DFT results

Formula & Space group & Method & Remark & Enthalpy of mixing ΔH$_{mix}$ from the I$\bar{4}$ end members Cd$_5$SeTe$_4$ and Hg$_5$SeTe$_4$ [meV per atom] \\
\hline
triclinic ordered Cd$_{0.2}$Hg$_{0.8}$Se$_{0.2}$Te$_{0.8}$ & P1 & r²SCAN & - & 1.670 \\
Cd2Hg3SeTe4 & C2 & HSE & doubtful: it includes the strain energy of another functional's geometry & 0.823 \\